A (11$\bar{2}$0)-oriented surface of ordered Mg$_{0.25}$Hg$_{0.75}$Te [R3m, No. 160] (6.9 Å thick film) was studied in r²SCAN, where its VBM depth below vacuum equals 5.26 eV. Within r²SCAN, a (010)-oriented surface of InAl$_{2}$As$_{3}$ [Cc, No. 9] (12.3 Å thick film) is found to have a VBM depth below vacuum of 5.43 eV. Within GGA-PBEsol, a (100)-oriented surface of InGa$_{2}$Al$_{3}$P$_{6}$ [C2, No. 5] (11.7 Å thick film) is found to have a VBM depth below vacuum of 5.61 eV. A (100)-oriented surface of NaAgIn$_{2}$Te$_{4}$ [I$\bar{4}$2m, No. 121] (9.6 Å thick film) was studied in GGA-PBEsol, where its VBM depth below vacuum equals 4.63 eV. The (110) surface of Tl4ZrTe4 [C2/m] (4.0 Å film) was studied in HSE, where its VBM depth below vacuum equals 4.56 eV. Within HSE, a (001)-oriented surface of Rb$_{2}$PdH$_{2}$ [I4/mmm, No. 139] (6.3 Å thick film) is found to have a VBM depth below vacuum of 2.14 eV. Within rVV10, a two-dimensional structure of ordered MgBr$_{0.5}$I$_{1.5}$ [Pm, No. 6] (3-layer) is found to have a VBM depth below vacuum of 6.40 eV. The (100) surface of Ag2AuVS4 [I-42m] (8.3 Å film) was studied in GGA-PBEsol, where its VBM depth below vacuum equals 5.70 eV. A (100)-oriented film of CsBi$_{2}$F$_{7}$ (≈7-Å-thick layer, indices in the ordered crystal's lattice basis) was studied in LDA, where its VBM depth below vacuum equals 6.87 eV. The (110) surface plane of K$_{2}$RbP [Fm$\bar{3}$m, #225] (11.2 Å slab) was studied in r²SCAN+SOC, where its VBM depth below vacuum equals 2.39 eV. Within GGA-PBEsol, a (100)-oriented surface of ordered ZnS$_{0.4}$Se$_{0.2}$Te$_{0.4}$ [I$\bar{4}$m2, No. 119] (4.0 Å thick film) is found to have a VBM depth below vacuum of 5.11 eV. A (11$\bar{2}$0)-oriented surface of SrHgO$_{2}$ [R$\bar{3}$m, No. 166] (11.5 Å thick film) was studied in GGA-PBEsol, where its VBM depth below vacuum equals 4.44 eV. A two-dimensional structure of MnTa$_{2}$F$_{12}$ [P$\bar{1}$, No. 2] (1-layer) was studied in rVV10, where its VBM depth below vacuum equals 7.10 eV. A (010)-oriented surface of ordered In$_{0.75}$Ga$_{0.25}$P$_{0.25}$Sb$_{0.75}$ [Cm, No. 8] (6.6 Å thick film) was studied in HSE, where its VBM depth below vacuum equals 5.11 eV. Within HSE, a (11$\bar{2}$0)-oriented surface of SrGeTeO$_{6}$ [P312, No. 149] (7.6 Å thick film) is found to have a VBM depth below vacuum of 7.86 eV. Within HSE, a (100)-oriented surface of Ca$_{2}$CrN$_{3}$ [P$\bar{1}$, No. 2] (14.1 Å thick film) is found to have a VBM depth below vacuum of 3.11 eV. Within GGA-PBEsol, a (100)-oriented surface of potassium cuprate(III) (KCuO$_{2}$) [Cmcm, No. 63] (4.5 Å thick film) is found to have a VBM depth below vacuum of 3.30 eV. A two-dimensional structure of AsSeCl [P6$_{3}$mc, No. 186] (1-layer) was studied in LDA (remark: doubtful), where its VBM depth below vacuum equals 6.76 eV. A (110)-oriented surface of InGaNAs [Pmc2$_{1}$, No. 26] (9.9 Å thick film) was studied in r²SCAN, where its VBM depth below vacuum equals 5.33 eV. A (001)-oriented surface of Sr$_{5}$Sn$_{2}$ [C2/c, No. 15] (8.4 Å thick film) was studied in HSE (remark: doubtful: this k-mesh is coarse for a metal), where its VBM depth below vacuum equals 2.95 eV. A (100)-oriented surface of rubidium difluoroiodate (RbIO$_{2}$F$_{2}$) [Pca2$_{1}$, No. 29] (8.4 Å thick film) was studied in HSE, where its VBM depth below vacuum equals 7.22 eV. A two-dimensional structure of TaS$_{2}$H [R3m, No. 160] (2-layer) was studied in LDA, where its VBM depth below vacuum equals 6.50 eV. When AlSb (F-43m) is measured, the ionisation energy is 5.2 eV. A (100)-oriented surface of aluminium antimonide (AlSb) [P4$_{2}$/mnm, No. 136] (7.5 Å thick film) was studied in r²SCAN, where its VBM depth below vacuum equals 4.85 eV. Within MS2, a (010)-oriented surface of MgCdZnS$_{3}$ [Imm2, No. 44] (7.9 Å thick film) is found to have a VBM depth below vacuum of 6.22 eV.